| Compound | Space group | System | Method | Density of states within about 0.4 eV of the Fermi level [states/eV per atom] |
|---|---|---|---|---|
| Sr3TiAl2O9 (strontium titanium aluminum oxide) | P-3m1, No. 164 | - | M11-L | 0.551 |
| Zr5TiC6 (zirconium titanium carbide) | P-1, No. 2 | O dopant on a C site (next to 6 Zr), 1/18 substitution | HISS | 0.104 |